First-principles data

Formula	Symmetry	Method	Remark	Harmonic mean of the directional hole effective masses [mₑ]
CaS2C2O6H6	R-3	rev-vdW-DF2	doubtful	6.724